Simulation summary

Q: What does SevenNet-l3i5 (machine-learned potential) give for CoCu5Sn6 [R-3, rhombohedral]?
A: The incompressibility is 79 GPa.

Q: What does PBE+D3(BJ) give for PtSb2 [I4/mmm, tetragonal]?
A: The crystallographic density Dx is 11.15 g/cc, the average distance from each atom to its closest neighbor is 2.880 Å, the unit-cell edge length a is 3.260 Å, the c-axis lattice parameter is 12.30 Å and the average nearest-neighbor distance at the 4-coordinate Sb site is 2.880 Å.
Experimentally, PtSb2 (Pa-3) has a density of 10.964 g/cm³ (300 K).

Q: What does PBE give for Li3VF6 [R-3]?
A: The ΔHf is -2.92 eV/atom.

Q: What does PBE give for HgTe2Zn [P-4m2, tetragonal] (ε_biax = +1.5% in the (110) plane)?
A: The strain along the (110) plane normal is -1.857 %.

Task: estimate the PBEsol result for Mg2O8Pd3 [P63mc, hexagonal] (+1.12% [1-100]/[0001] shear strain) (remark: doubtful: the k-points may have missed a band edge, or a crossing of bands).
Answer: hole conductivity effective mass (directional harmonic mean) 3.847 m_0

Task: estimate the PBEsol result for N3NaSi2 [Cmc21, orthorhombic] (+3.38% [100]/[001] shear strain).
Answer: ΔE vs. the undeformed cell 3.362 meV atom⁻¹ and σ_shear 3.004 GPa

Task: estimate the LDA result for MoReSe4 [R3m, rhombohedral] (remark: doubtful: the smearing may have much effect on the result).
Answer: net magnetic moment μ 0.00 Bohr magnetons per atom

Q: What does PBE0 give for Cu6SnMoS8 [Pm]?
A: The computed bandgap energy is 1.33 eV.

Task: estimate the MACE-MPA-0 (machine-learned potential) result for NbO8Ti2V [Cmm2, orthorhombic] (under uniaxial strain of +2.4% in the [010] direction).
Answer: ΔE vs. the undeformed cell 4.634 meV atom⁻¹ and uniaxial stress (tension positive) 5.336 GPa

Task: estimate the GW (G₀W₀@PBE) result for AuIrSn2Zr2 [R3m, rhombohedral].
Answer: computed bandgap energy 1.40 eV

Task: estimate the SevenNet-0+D3(BJ) (machine-learned potential) result for Al2GeO7Si [Cm, monoclinic].
Answer: V/N 10.6 Å3/atom

Task: estimate the PBEsol result for B2 MnPd [Pm-3m, cubic] (under uniaxial strain of -1% in the [001] direction) (remark: doubtful).
Answer: near-Fermi-level density of states (DOS, window half-width ≈ 0.4 eV) 0.587 states/eV per atom